Q: What does rev-vdW-DF2 give for the reaction of adsorbed Ta(CH3)(NH)Cl2 with adsorbed H to form adsorbed Ta(NH)Cl2 and CH4 on the N-terminated (10-11) surface of ε-TaN (remark: the barrier may be far too high, as the path may not begin at the reactant's lowest pose)?
A: The r(Ta···C) of the scissile bond in the transition structure is 2.31 angstrom, the d(C–H) at the transition state for the incipient bond is 1.45 angstrom, the TS imaginary mode frequency with a frozen slab (absolute value) is 987 cm-1, the net atomic Bader charges summed over the adsorbate in the transition state is -0.76 e and the zero-point energy correction to the forward activation energy is -0.01 eV.

Task: estimate the scalar-relativistic r2SCAN result for a single gas-phase pair of neutral Hf and Re atoms (unrestricted formalism, lowest electronic state obtained).
Answer: expectation value of S² at a separation of 1.6 Å 0.75, expectation value of S² at a separation of 1.8 Å 0.89 and expectation value of S² at a separation of 2 Å 1.00

Q: What does r2SCAN+rVV10 give for one CH4 molecule in OH-containing amorphous SiO2 (OH/Si molar ratio 1/6, cell composition Si36O75H6) (at the transition state in the bottleneck of one simulation cell, centered 0.54 Å from the nearest atom of the unperturbed glass, shortest contact H···O 2.27 Å) (remark: the glass is a bond-switching model)?
A: The net molecular charge (Bader) is 0.01 e, the maximum intramolecular bond length d_max is 1.090 angstrom, the greatest distance moved by any atom of the glass is 3.21 angstrom and the E_strain (glass) is 0.84 eV.

Task: estimate the PW6B95-D3(BJ)//ωB97X-D3(BJ) result for the gas-phase formation of Ti(OOH)F3 and HF from TiF4 and H2O2 by protonolysis (remark: the same calculation in ωB97M-V missed its lab check on transition metals' reaction enthalpies).
Answer: 298 K reaction enthalpy 21.1 kJ/mol

Task: estimate the r2SCAN on r2SCAN+rVV10 geometries result for one H2 molecule in vitreous Al2SiO5 (energetically preferred site in one glass model, centered 2.48 Å from the nearest atom of the unperturbed network, closest approach H–O at 2.30 Å) (remark: not checked against measurements; a learned potential made the glass; bonds of the glass change; counted from a lower form of the glass).
Answer: ΔE_sol (free gas → dissolved state, negative if exothermic) 0.14 eV

Q: What does DFT-PBEsol give for perovskite SrTiO3 ((111) film clamped to the lattice of SrMoO3, space group Cc, pseudocubic axes a ≤ b ≤ c) (remark: the same calculation in r2SCAN+rVV10 missed its lab check; functionals give different space groups; the cell is polar, so this may be a frozen ferroelectric's response; r2SCAN+rVV10 missed a lab check of how strain shifts anatase's soft mode; omits the quantum motion that keeps real SrTiO3 non-polar)?
A: The wavenumber of the soft transverse optical phonon polarised along a is 34 cm-1, the soft phonon frequency for polarization along b is 38 cm-1, the frequency of the soft mode polarized along c is 34 cm-1, the soft-mode fraction of the ionic dielectric constant along a is 0.23, the proportion of the ionic dielectric response along b arising from the soft phonon is 0.38 and the ratio of the soft-mode dielectric strength to the ionic permittivity along c is 0.14.

Task: estimate the DFT-r2SCAN result for an O atom (bonded to 1 In, 1 Ga and 1 Zn; 3.00 Å from the defect) at an O vacancy (charge +2; the missing O was bonded to 2 In and 1 Ga; nearest metals In at 2.5 Å, In at 2.6 Å, Ga at 2.6 Å, Ga at 3.2 Å and Zn at 3.2 Å) in non-crystalline InGaZnO4 formed by cooling at 3 kelvin per picosecond (remark: such values missed their lab check; a learned potential made the glass).
Answer: electric quadrupole coupling constant C_Q of the O-17 nucleus 6.17 MHz and EFG asymmetry parameter η 0.43

Q: What does RPBE ΔSCF on r2SCAN+rVV10 geometries give for an N atom (bonded to 2 C and Ta; one of 5 alike) of intact adsorbed Ta(NMe2)5 on O-precovered Ru(0001) (0.25 ML, hcp sites, 2×2) (adsorbate coverage of 0.99 per nm²) (remark: its lab check passed, but had no case like this; the hole is probably overscreened in this small cell)?
A: The E_B(N 1s) (E_F = 0, calibrated to one experimental line) is 397.88 eV.

Task: estimate the PBE0-D3(BJ)//ωB97X-D3(BJ) result for the gas-phase protolysis IrCp(CO)2 + HI → IrI(CO)2 + CpH (remark: the same calculation in ωB97M-V missed its lab check on transition metals' reaction enthalpies).
Answer: 298 K reaction enthalpy 73.7 kJ/mol

Task: estimate the DD-RSH-CAM result for substitutional yttrium in diamond (C) (remark: a charge may not be stable; this method missed its lab check).
Answer: highest stable charge state 2 e

Q: What does PBEsol on HSE06 geometries give for an iron interstitial in alpha-Al2O3 (charge +1, spin 3/2, about Ci symmetry, nucleus: Al with 6 O at 1.84 to 1.98 Å, 3.68 Å from the atom with the most spin, mean of 2 alike)?
A: The ²⁷Al nuclear quadrupole coupling constant (NQCC) is -2.31 MHz and the spin density integrated over the atom's Voronoi cell is 0.004 electrons.

Q: What does transition-state theory on r2SCAN+rVV10 give for the reaction Mo(MeCp)(CO)2(NO) → O* + C8H7MoNO2* (Mo(MeCp)(CO)2(NO) = dicarbonyl(methylcyclopentadienyl)(nitrosyl)molybdenum) at a full inhibitor layer of bis(dimethylamino)dimethylsilane (bound by SiMe2(NMe2)2 → SiC6H17N2* + ½ H2; 2.0 per nm²) on clean molybdenum (110) surface (supercell area 1.54 nm², p_gas = 10 Pa) (remark: not checked against measurements; a spectator ligand has slipped on or left its metal; from a constrained structure, not a true saddle; the inhibitors move aside, over an unknown barrier; the top may be a constrained point on the way into the layer; with estimated vibrations)?
A: The log10 of net reaction events per site per second at 150 °C, disregarding competing reactions is -0.2, the log10 of net reaction events per site per second at 250 °C, disregarding competing reactions is -0.5 and the log10 of net reaction events per site per second at 350 °C, disregarding competing reactions is -0.7.